We ran DFT-PBEsol on ScTlMo$_2$O$_8$ (P-3m1) (under uniaxial strain of +1.2% in the [0001] direction) and found that its strain averaged over the two transverse directions is -0.171 %.

When Ti$_5$Ge$_3$ (P6$_3$/mcm) (under uniaxial strain of -3% in the [0001] direction) is calculated with DFT-PBEsol, the strain averaged over the two transverse directions is 0.425 %.

We ran DFT-r2SCAN on Zr$_5$CuSn$_3$ (P6$_3$/mcm) (under uniaxial strain of -1.5% in the [0001] direction) and found that its strain averaged over the two transverse directions is 0.292 %.

We ran DFT-PBE on Cu2TlInSe4 (I-4) (-2.4% uniaxial strain along [001]) and found that its strain averaged over the two transverse directions is 0.951 %.

We ran DFT-r2SCAN on MgIn$_2$HfO$_6$ (P-3m1) (under uniaxial strain of +0.75% in the [11-20] direction) and found that its strain averaged over the two transverse directions is -0.259 %.

When 21R-SiC (R3m) (+1% uniaxial strain along [0001]) is calculated with DFT-PBEsol, the strain averaged over the two transverse directions is -0.090 %.

We ran DFT-PBEsol on Al$_5$BN$_6$ (R3) (under uniaxial strain of +1.2% in the [0001] direction) and found that its strain averaged over the two transverse directions is -0.237 %.

We ran PBE+D3(BJ) on W2MoReSe8 (P3m1) (-2% uniaxial strain along [1-100]) and found that its strain averaged over the two transverse directions is 0.356 %.

We ran DFT-PBE on In$_3$B$_3$P$_5$As (P3m1) (under uniaxial strain of +2% in the [0001] direction) and found that its strain averaged over the two transverse directions is -0.491 %.

When BaCaTi2O6 (P4mm) (-1% uniaxial strain along [110]) is calculated with DFT-PBE, the strain averaged over the two transverse directions is 0.994 %.

When tetragonal WSi$_2$ (I4/mmm) (under uniaxial strain of +1.2% in the [110] direction) is calculated with DFT-PBEsol, the strain averaged over the two transverse directions is -0.156 %.

When PbCdSeTe (R3m) (under uniaxial strain of -1.6% in the [0001] direction) is calculated with DFT-r2SCAN, the strain averaged over the two transverse directions is 0.541 %.

We ran DFT-PBEsol on Cr2GaC MAX phase (P63/mmc) (+3% uniaxial strain along [1-100]) and found that its strain averaged over the two transverse directions is -0.684 %.

We ran rev-vdW-DF2 on ScGe2SbTe5 (P3m1) (+1.6% uniaxial strain along [1-100]) and found that its strain averaged over the two transverse directions is -0.424 %.

When rutile GeO$_2$ (under uniaxial strain of +1.5% in the [110] direction) is calculated with DFT-PBE, the strain averaged over the two transverse directions is -0.117 %.

We ran DFT-PBE on MoCrB4 (P6/mmm) (+1.5% uniaxial strain along [1-100]) and found that its strain averaged over the two transverse directions is -0.368 %.

We ran DFT-PBEsol on WN$_2$ (P-6m2) (under uniaxial strain of +1% in the [1-100] direction) and found that its strain averaged over the two transverse directions is -0.203 %.

We ran DFT-PBE on MgSnSeTe (P4/mmm) (+1.5% uniaxial strain along [110]) and found that its strain averaged over the two transverse directions is -0.233 %.

We ran DFT-PBE on TiZn2 (P63/mmc) (-1% uniaxial strain along [11-20]) and found that its strain averaged over the two transverse directions is 0.240 %.

When SnSi2CGe2 (P3m1) (-2% uniaxial strain along [0001]) is calculated with DFT-r2SCAN, the strain averaged over the two transverse directions is 0.370 %.

We ran DFT-PBE on In$_3$NPAs (P3m1) (under uniaxial strain of -0.75% in the [0001] direction) and found that its strain averaged over the two transverse directions is 0.210 %.

When GaBAsP (R3m) (under uniaxial strain of -0.75% in the [1-100] direction) is calculated with r²SCAN+rVV10, the strain averaged over the two transverse directions is 0.134 %.

When VTaC$_2$ (R-3m) (under uniaxial strain of +0.75% in the [0001] direction) is calculated with DFT-PBE, the strain averaged over the two transverse directions is -0.170 %.

We ran DFT-PBEsol on calcite-type ZnCO$_3$ (under uniaxial strain of +1.5% in the [1-100] direction) and found that its strain averaged over the two transverse directions is -0.500 %.

We ran DFT-PBE on ordered SnS$_{0.4}$Se$_{0.6}$ (R-3m) (under uniaxial strain of -2% in the [100] direction) and found that its strain averaged over the two transverse directions is 0.630 %.

We ran DFT-PBEsol on Ti$_4$In$_2$CN (P-3m1) (under uniaxial strain of +3% in the [11-20] direction) and found that its strain averaged over the two transverse directions is -0.621 %.

We ran DFT-PBEsol on EuMnCoAs2 (I-4m2) (+1.2% uniaxial strain along [110]) and found that its strain averaged over the two transverse directions is -0.431 %.

When h-BN (P6$_3$/mmc) (under uniaxial strain of -1.6% in the [11-20] direction) is calculated with rev-vdW-DF2, the strain averaged over the two transverse directions is 0.138 %.

When ordered Mg$_{0.25}$Cd$_{0.75}$O (P3m1) (under uniaxial strain of +1% in the [0001] direction) is calculated with DFT (LDA), the strain averaged over the two transverse directions is -0.454 %.

When KNaPbN$_2$ (P-4m2) (under uniaxial strain of +1.5% in the [110] direction) is calculated with DFT-PBE, the strain averaged over the two transverse directions is -0.246 %.

We ran DFT-PBEsol on LiMn$_4$O$_8$ (R-3m) (under uniaxial strain of -1% in the [0001] direction) and found that its strain averaged over the two transverse directions is 0.032 %.

We ran DFT-PBEsol on ordered Ge$_{0.25}$Si$_{0.75}$O$_2$ (P3) (under uniaxial strain of +1.6% in the [0001] direction) and found that its strain averaged over the two transverse directions is -0.616 %.